Computed values

Within r2SCAN+rVV10, Ru(EtCp)2 adsorbed on bare Cu(111) (coverage 0.67 per nm², intact) is found to have a shortest bond from adsorbate C to surface Cu of 2.64 Å, a largest change in Ru-C bond length on adsorption of 0.012 Å, a largest change in C-H bond length on adsorption of 0.012 Å and a largest change in C-C bond length on adsorption of 0.011 Å.